DFT results

Task: estimate the DFT-HSE06 result for thallium hexachlorostannate (Tl2SnCl6) [Fm-3m].
Answer: calculated E_gap 3.47 eV

Task: estimate the r2SCAN+U result for ordered W0.5Mo0.5F3 [R-3].
Answer: density ρ 5.75 g cm⁻³ and signed distance to the hull of all other phases (positive above) -1 meV/atom